First-principles data

optB88-vdW gives a neutral vacancy on the indium sublattice (site 4 of 5) in intermetallic Au$_{3}$In$_{5}$Sn (space group P3m1) (36-atom cell) an electronic density of states near the Fermi level (within about 0.4 eV) of 0.366 states/eV per atom.
HSE06 hybrid DFT predicts that La3Pt9ZnB2 (space group P-3m1) has an electronic density of states near the Fermi level (within about 0.4 eV) of 0.163 states/eV per atom.
r2SCAN meta-GGA gives MnAl (manganese aluminum) (space group Pm$\bar{3}$m) an electronic density of states near the Fermi level (within about 0.4 eV) of 0.599 states/eV per atom, a spin polarization near E$_{F}$ of -15.58 % and a highest spin magnetic moment among all atomic sites of 2.910 Bohr magnetons. Experimentally, MnAl (τ, P4/mmm) has an ordered moment of 1.94 μB (for Mn).
DFT (PBEsol) gives Si substituting for W in WAl5 (space group P6322) (1 in 8) an electronic density of states near the Fermi level (within about 0.4 eV) of 0.307 states/eV per atom.
r2SCAN+rVV10 predicts that a neutral iron antisite on the rhodium site in intermetallic Nb$_{6}$FeRh (space group Pm$\bar{3}$) (32-atom cell) has an electronic density of states near the Fermi level (within about 0.4 eV) of 0.750 states/eV per atom.
vdW-DF3-opt1 predicts that a neutral vacancy on the copper sublattice in CaNiCuSi$_{2}$ (calcium nickel copper silicide) (space group I$\bar{4}$m2) (25-atom cell) has an electronic density of states near the Fermi level (within about 0.4 eV) of 0.499 states/eV per atom.
optB88-vdW predicts that substitutional rhenium on the palladium site in MoSi2-type Ti$_{2}$Pd (1 in 9) has an electronic density of states near the Fermi level (within about 0.4 eV) of 0.803 states/eV per atom.
HSE12 predicts that hexagonal zirconium monoxide has an electronic density of states near the Fermi level (within about 0.4 eV) of 0.019 states/eV per atom.